First-principles data

an B atom occupying an Ti site in amorphous Ru$_{50}$Ti$_{50}$ (arithmetic mean over sites) was studied in r2SCAN meta-GGA (remark: this method missed its lab check; a learned potential made the glass; only 1 site gave a value; sites were chosen for an easy hop of the host's atom), where its vacancy-mechanism activation energy referenced to Ti self-diffusion, ΔE$_{m}$ − E$_{b}$ with E$_{b}$ positive for attraction equals -1.34 eV.